| Crystal | Theory | Remark | Result |
|---|---|---|---|
| amorphous In2O3-ZnO-SnO2 (molar ratio 29.9:45.5:24.7) | r2SCAN+rVV10 | a learned potential made the glass | Cahill-Pohl minimum thermal conductivity at 300 K 0.91 W/(m K); Cahill-Pohl minimum thermal conductivity at high temperature 1.0 W/(m K); longitudinal speed of sound 4.96 km/s; transverse speed of sound 2.49 km/s |
| amorphous Bi2O3–Al2O3–GeO2 (57 mol% Bi2O3, 29.9 mol% Al2O3, 13.1 mol% GeO2) | r2SCAN+rVV10 | a learned potential made the glass | density 6.95 g/cm³ |
| amorphous Zr40La38Ba15Ge7 oxide | r2SCAN+rVV10 | a learned potential made the glass | density 5.63 g/cm³ |
| amorphous Fe72Zr12B16 (at.%) | DFT-r2SCAN | a learned potential made the glass | harmonic heat capacity (500 K) 0.448 J/(g K); harmonic heat capacity (600 K) 0.455 J/(g K) |